compound  case  functional  r(Ge–Cl_leaving) [Å]  imag. freq. (abs. value) [1/cm]
third transition state in the aqueous cleavage of the Ge-Cl bond of Ge(OH)3-Cl by acid hydrolysis with H3O⁺  3 further explicit waters, etchant at 1 mol/L, associative path; at this point: Ge-Cl breaks  B3LYP-D4/C-PCM  2.820  82